Computed values

[HSE06 on r2SCAN geometries] a-In–Ga–Zn–O with cation ratio In:Ga:Zn = 1:3:6, O atom (bonded to 1 In and 2 Ga; 3.55 Å from the defect) at an O vacancy holding one H (charge +1; as H on metal; the missing O was bonded to 1 Ga and 3 Zn; nearest metals Zn at 1.8 Å, Zn at 1.8 Å, Zn at 2.7 Å, Zn at 2.9 Å and Ga at 2.9 Å) (remark: such values missed their lab check; a learned potential made the glass; includes a lasting rearrangement of the glass): quadrupole coupling C_Q of ¹⁷O = 5.59 MHz
[r2SCAN] baddeleyite-type HfO2, nearest-neighbor H_i–v_O pair, on O bonded to 3 Hf at 2.08 Å on average, magnetization 1 μB per cell at charge 0 and 0 μB per cell at charge -1, not the lowest-energy form at charge -1 (remark: one charge is never the lowest (negative U); one vibration describes it poorly; such values missed their lab check): Huang Rhys factor (charge 0, from the geometry of charge -1) = 36, effective phonon energy (charge 0, along the 0/-1 configuration coordinate) = 42 meV, effective phonon energy (charge -1, along the 0/-1 configuration coordinate) = 37 meV
[r2SCAN+rVV10] adsorbate-free Al(111), reaction Et* → CH2=CH2* + H* (ligand's decomposition on a metal; following C2H6 → Et* + H), 1.10 nm² slab cell (remark: not checked against measurements): reaction energy = 1.26 eV, reaction energy (to the product, at the best site found) = 1.05 eV
[LAK on r2SCAN geometries] amorphous In-Ga-Zn oxide (In:Ga:Zn = 2:3:1), Zn atom (bonded to 4 O; 3.96 Å from the defect) at an O vacancy (charge 0; the missing O was bonded to 3 In and 1 Ga; nearest metals In at 1.7 Å, In at 2.3 Å, Ga at 2.5 Å, Ga at 2.8 Å and In at 2.8 Å) (remark: such values missed their lab check; a learned potential made the glass): quadrupole coupling C_Q of ⁶⁷Zn = 22.3 MHz
[ωB97M-V/SMD//B3LYP-D4] the aqueous cleavage of the Si-O bond of Si(OH)3-OCH3 (a cluster model of deposited SiO2) by H3PO4, 3 further explicit waters, etchant at 1 mol/L, associative path (remark: this method missed its lab check; the change with temperature is unreliable): Gibbs energy barrier at 80 °C (largest rise from the reactants or any minimum reached first) = 79.1 kJ/mol, log10 of the Eyring rate per bond in s⁻¹ (80 °C, 1 mol/L of etchant) = 1.2, Gibbs energy barrier at 160 °C (largest rise from the reactants or any minimum reached first) = 97.0 kJ/mol, log10 of the Eyring rate per bond in s⁻¹ (160 °C, 1 mol/L of etchant) = 1.3
[HSE06+D3(BJ)//r2SCAN+rVV10] Ag_4 on ML 1T-SnS2, lowest-energy geometry found, no chemical reaction with the support (remark: the same calculation in r2SCAN+rVV10 missed its lab check): binding energy per atom against isolated adatoms (positive if bound) = 0.29 eV, binding energy per atom against free atoms (positive if bound) = 1.86 eV, energy to split into adsorbed clusters of 2 and 2 atoms = 1.67 eV
[r2SCAN on HSE06 geometries] c-BN, Fe_B, charge 0, spin 5/2, about Td symmetry, nucleus: N with 3 B at 1.53 Å and 1 Fe at 1.81 Å, 1.81 Å from the atom with the most spin, mean of 4 alike (remark: in a test radical the isotropic part was over 25% off the all-electron value): isotropic ¹⁴N hyperfine coupling a = 2.90 MHz, axial ¹⁴N hyperfine coupling b (A∥ = a + 2b) = 1.89 MHz
[r2SCAN with half a core hole] a-Ga-Zn-O (cation ratio Ga:Zn = 1:1), random O atom, free of defects (remark: such values missed their lab check; a learned potential made the glass): onset of the O K-edge absorption (where the cross-section reaches 0.25 Mb, with 1 eV broadening, calibrated to ZnO's measured peak, mean over the 5 sites where it's bonded to 3 Ga) = 532.89 eV, onset of the O K-edge absorption (where the cross-section reaches 0.25 Mb, with 1 eV broadening, calibrated to ZnO's measured peak, mean over the 12 sites where it's bonded to 1 Ga and 2 Zn) = 532.18 eV, onset of the O K-edge absorption (where the cross-section reaches 0.25 Mb, with 1 eV broadening, calibrated to ZnO's measured peak, mean over the 12 sites where it's bonded to 1 Ga and 3 Zn) = 532.42 eV, centroid of the O K-edge absorption (over 528 to 548 eV, with 1 eV broadening, calibrated to ZnO's measured peak, mean over 64 sites) = 539.09 eV, centroid of the O K-edge absorption (over 528 to 548 eV, with 1 eV broadening, calibrated to ZnO's measured peak, lowest of 64 sites) = 538.48 eV, centroid of the O K-edge absorption (over 528 to 548 eV, with 1 eV broadening, calibrated to ZnO's measured peak, highest of 64 sites) = 539.66 eV
[HSE06 on r2SCAN+rVV10 geometries] tetragonal (P42/nmc) HfO2 with Y on 12.5% of the cation sites and compensating vacancies on 3.12% of the O sites, clamped to the polar phase's (001) plane at +2% biaxial strain, in its own lowest orientation, one quasi-random Hf28Y4O62 cell (remark: the same calculation in r2SCAN+rVV10 missed its lab check; the tetragonal cell is distorted, and is tetragonal only on average): energy relative to the polar Pca21 film = -4.5 meV per formula unit
[HSE06 on r2SCAN geometries] SiC (space group #186), Si-site Sc at the Si-core 90° partial (Shockley type, basal plane), 4H polytype, Burgers vector 1/3⟨1-100⟩, line along ⟨11-20⟩, glide plane (0001), core structure: glide set, with the single-period reconstruction, one defect per 12.3 Å of line (remark: the same calculation in r2SCAN missed its lab check in Si; the clean core has a lower form, which was corrected for): binding energy to the dislocation (positive if they attract, Fermi level at mid-gap, charge 0 at the core and -1 in the bulk) = 1.35 eV, binding energy to the dislocation (positive if they attract, charge 0) = 2.54 eV, binding energy to the dislocation (positive if they attract, charge -1) = 1.28 eV
[PBEsol ΔSCF on r2SCAN geometries] zinc-blende AlAs, nearest-neighbor v_As–Te_As pair, charge 0, atom: Te with 4 Al at 2.67 to 3.10 Å, part of the defect (remark: such values missed their lab check, which had only other elements; one k-point can split like atoms by about 0.3 eV): core-level Te 3d binding-energy shift (relative to Te on As's site at charge +1) = -0.53 eV
[HSE06] Ga on Si's site near the interface of SiO2 on the polar faces of Al0.25Ga0.75N, 1.2 Å into the amorphous SiO2 from interface 2, the N face, (000-1), of Al0.25Ga0.75N against SiO2, at a site bonded to 1 N + 3 O (remark: one site in one model; shallow levels aren't counted; includes a wider rearrangement of the stack): stable charge with the Fermi level at the VBM of Al0.25Ga0.75N = 1 e, stable charge with the Fermi level at the CBM of Al0.25Ga0.75N = -1 e
[PBEsol on HSE06 geometries] zinc-blende Si0.5Ge0.5, nearest-neighbor v_Si–Ga_Si pair, an ordered alloy, charge 0, spin 1/2, about C1 symmetry, nucleus: Si with 4 Ge at 2.39 to 2.42 Å, 6.0 Å from the atom with the most spin (remark: the isotropic part lacks core polarization): isotropic ²⁹Si hyperfine coupling a = -10.1 MHz, axial ²⁹Si hyperfine coupling b (A∥ = a + 2b) = -3.20 MHz
[transition-state theory on r2SCAN+rVV10] a-TiSi2O6, reaction Si-O + NH3 → Si-NH2 + H-O of one molecule with one Si-O bond, at one 1.64 Å bond chosen for a low-energy saddle point, where the Si under attack has 4 O neighbours and the leaving O has 1 Si and 1 Ti, its other bond lying at 140° to this one (remark: not checked against measurements; a learned potential made the glass; other bonds change too; may be several orders of magnitude too high; the search is unsure in glasses with a metal; rough, as the saddle's unstable mode wasn't resolved; no tunnelling or back reaction): log10 of the rate per bond in s⁻¹ (in equilibrium with the gas at 1 bar, 25 °C) = -5.5
[r2SCAN on HSE06 geometries] wurtzite GaN, nearest-neighbor Li_i–Fe_Ga pair, charge 0, spin 2, about Cs symmetry, nucleus: Ga with 4 N at 1.91 to 1.97 Å, 3.19 Å from the atom with the most spin (remark: the isotropic part lacks core polarization; in a test radical the isotropic part was over 25% off the all-electron value): isotropic ⁶⁹Ga hyperfine coupling a = 11.5 MHz, axial ⁶⁹Ga hyperfine coupling b (A∥ = a + 2b) = 0.89 MHz
[r2SCAN+rVV10] rearranged, fluorinated (10-10) surface of wurtzite ZnO with fluorine on it, after adsorbing 6.0 molecules of HF per square nanometer, lateral cell area of 1.34 nm² (remark: a rebuilt layer, which a real surface needn't reach): shift of the vacuum level from the unmodified surface (against the potential deep in the slab) = -0.55 eV